With r2SCAN+rVV10, we obtain for an O atom (in OH; bonded to H, and to C of the surface; accepting an H bond from O, donating an H bond to O) of reacted H2O (split into CH4O (with CH3 from the slab, with no bond to the surface) and H (on O)) on α-cristobalite SiO2(101) with 4.9 OCH3 per nm² (coverage 0.61 per nm²) (remark: other products may be lower) an O-H bond distance of 0.97 Å, a d(O–C_surf) of 1.43 Å, a d(H···A) of the H-bond accepted from O of 1.72 Å, a r(H···O) as hydrogen-bond donor of 1.96 Å and a z coordinate relative to the highest non-hydrogen atom of the slab without adsorbate of 0.2 Å.